DFT results

Calculations on Ga₂Cu₂PdLa [Cmmm] with DFT (r2SCAN) yield a V/N of 17 Å3/atom.

With DFT (r2SCAN), we obtain for Rh₅Ni₄ [I4/mmm] a V/N of 13 Å3/atom.

With DFT (r2SCAN), we obtain for SnInHf₆ [Pm3̄] a V/N of 22 Å3/atom.

Calculations on Sn₃InPt₁₂ [P4/mmm] with DFT (r2SCAN) yield a V/N of 16 Å3/atom.

Calculations on PtCrTaO6 [P42nm] with r2SCAN+U yield a V/N of 11 Å3/atom.

Calculations on WFe6Al5 [Cmmm] with DFT (r2SCAN) yield a V/N of 12 Å3/atom.

With DFT (r2SCAN), we obtain for AlBiCa₂O₆ [P2₁/c] a V/N of 12 Å3/atom.

With DFT (r2SCAN), we obtain for U3Rh3Sb4 [I-43d] a V/N of 23 Å3/atom.

With r2SCAN+rVV10, we obtain for K₃HSe [Pm3̄m] a V/N of 26 Å3/atom.

Calculations on Tl3Cu2PaS6 [C2/m] with r2SCAN+rVV10 yield a V/N of 24 Å3/atom.

With r2SCAN+rVV10, we obtain for AlCu₂Cl₆ [Ibam] a V/N of 24 Å3/atom.

With DFT (r2SCAN), we obtain for K₄Cu₃H₂As₄O₁₆ [P2₁/c] a V/N of 14 Å3/atom.